Simulation summary

monoclinic In₄PAs₃ in Pm; MACE-MPA-0 (machine-learned potential); bulk modulus: 56 GPa
triclinic Si₅C₇ in P1; GFN1-xTB (tight binding); bulk modulus: 197 GPa
trigonal SnGeSe₄ in P-3m1, Bi_Sn, on 1 of 4 sublattice sites; PBE+rVV10L; density of states within about 0.4 eV of the Fermi level: 0.361 states/eV per atom
cubic CdAgLi₂ in F-43m; PET-OMAD-S (machine-learned potential); formation energy: -0.23 eV per atom